Compound & Symmetry & Case & Theory & Remark & Result \\
\hline
wurtzite GaN alloyed with La at 8.33% of the cation sites & - & (0001) film at -3% biaxial strain, one quasi-random Ga44La4N48 cell, lowest unconstrained path found for polarization reversal in 48 formula units & r²SCAN+rVV10 & - & cell volume per cation at the saddle point 23.71 Å^3; ratio of lattice constants c/a at the transition state 1.750; calculated VBM–CBM gap (at the transition state) 1.82 eV \\
formation of Ta(NH)F$_{3}$* and HF* from Ta(NH)F$_{4}$* and H* on the nitrogen-terminated (10-11) facet of ε-TaN & - & - & r²SCAN+rVV10//rev-vdW-DF2 & the same calculation in rev-vdW-DF2 missed its lab check; only an estimate, as no saddle converged; a reactant or product has no intact minimum & E$_{TS}$ − E$_{IS}$, with the reactants adsorbed separately as the initial state 2.73 eV \\
the reaction SiH2OC(CH3)(CHC(CH3)(O))* → SiHOC(CH3)(CHC(CH3)(O))* + H* on Ni(111) & - & - & rev-vdW-DF2 & - & Si–H distance in the transition state, breaking bond 1.97 angstrom; magnitude of the TS imaginary frequency with the slab atoms held fixed 369 cm^-1; Bader charge on the adsorbate in the transition state (net) -0.26 e; zero-point vibrational energy correction to the forward reaction barrier -0.04 eV \\
CH$_{3}$I on Si-terminated TaSi$_{2}$(10-12) & - & - & optB88-vdW//rev-vdW-DF2 & the same calculation in rev-vdW-DF2 missed its lab check & energy of adsorption (negative = exothermic) -0.60 eV; formation energy w.r.t. CH$_{4}$(g) + HI(g) + H$_{2}$(g) 0.03 eV \\
2×2-reconstructed InN(0001) surface with N adatoms and H coverage & - & reaction H* + H* → H2(g) (recombinative desorption) at an adatom and the nearest rest atom (N-H and In-H), 1.30 nm² cell & rev-vdW-DF2//r²SCAN+rVV10 & not checked against measurements; a structure isn't fully relaxed & E$_{rxn}$ to fully separated products 2.34 eV; desorption energy of the volatile product 0.10 eV \\
one F atom replacing one O atom in amorphous In-Ga-Zn oxide (In:Ga:Zn atomic ratio 3:1:2) & - & at an O site originally bonded to In at 2.03 Å, In at 2.05 Å, In at 2.08 Å & HSE06 hybrid DFT & a learned potential made the glass; not checked against measurements; one site in one model & energy of the oxygen vacancy filling reaction with half a molecule of F$_{2}$ (defect charge 0 unfilled and +1 filled, Fermi level at the conduction band minimum, negative if favoured) -4.24 eV; energy of the oxygen vacancy filling reaction with half a molecule of F$_{2}$ (defect charge +2 unfilled and +1 filled, Fermi level at the conduction band minimum, negative if favoured) -5.26 eV \\
cristobalite-like germanium diselenide & I-42d & point defect B$_\text{i}$ & HSE06 hybrid DFT & a lower state may be missing; the guest may have taken a host atom's site; a charge may not be stable; this method missed its lab check on levels & ZPL position for electron capture by a center of charge +1 1.34 eV; relaxation energy for electron capture in charge state +1 0.94 eV \\
5-layer stack of WS2 in AbA CaC AbA BcB CbC stacking & - & sites lettered from the bottom, anions in capitals & optB86b-vdW & not checked against measurements & fixed lattice constant (a = a$_{monolayer}$) 3.168 angstrom; interlayer E$_{bind}$ (per interface) 25.18 meV/Å²; ΔV (top vacuum − bottom vacuum) -57.8 mV; out-of-plane dipole moment per unit area P_2D (positive upward) -0.512 pC/m \\
β-gallium oxide & - & N$_\text{O}$-N$_\text{O}$ pair, charge +2, on the O site with 3 Ga at 1.84 to 1.94 Å, atom: Ga with 3 O at 1.81 to 1.84 Å and 1 N at 1.99 Å, 2.0 Å from the defect & HSE06 ΔSCF on r²SCAN geometries & such values missed their lab check, which had only other elements & Ga 2p binding energy shift with respect to the corresponding site in the pristine bulk 0.79 eV; Ga 2p binding energy minus its site-averaged value in the defect-free lattice 0.83 eV \\
hydroxylated m-HfO$_{2}$(-111) with 2.3 terminal and 2.3 bridging OH groups per nm² & - & band of the skeletal bend at C bonded to two C and N (mixed with the skeletal bend at CH bonded to two C; skeletal bend at Hf bonded to N and six O; the 3rd highest in wavenumber of 4 such; one mode per cell) at the reacting site after the step OH* + aniline → NHPh* + H2O, 1.3 nm² cell & DFT (PBEsol) & such values missed their lab check in r2SCAN+rVV10; the product may have lower forms & harm. freq. 475 cm^-1 \\
lone rhodium atom on a free-standing one-layer 1H-WS$_{2}$ membrane with one vacant S column (two S atoms missing) & - & at the transition state for passing through & r²SCAN+rVV10 & - & vertical distance from the sheet midplane 0.00 angstrom; electrons lost by Rh according to Bader charge analysis -0.72 e; Hirshfeld spin moment of Rh 0.01 μB; total magnetic moment 1 μB; shortest Rh-W distance 2.27 angstrom; energy required to deform the sheet 5.12 eV \\
cleavage of the In–O bond by aqueous HF$_{2}$⁻ in the In(OH)F(H$_{2}$O)-OIn(OH)$_{2}$(H$_{2}$O) cluster model of In$_{2}$O$_{3}$ & - & 3 further explicit waters, etchant at 1 mol/L, a path on which the metal first binds the new group & ωB97M-V/C-PCM//B3LYP-D4 & this method missed its lab check; the change with temperature is unreliable; rough, as its top isn't a saddle; the metal has fewer neighbors than in many solids, so may react far more easily than its film; the metal may hold too few waters; ωB97M-V's barriers on metals are below measured ones; forms with a further bridge, which can be much lower, were left out & per-bond log10 TST rate (rate in s⁻¹) for 1 M etchant at T = 80 °C 3.6 \\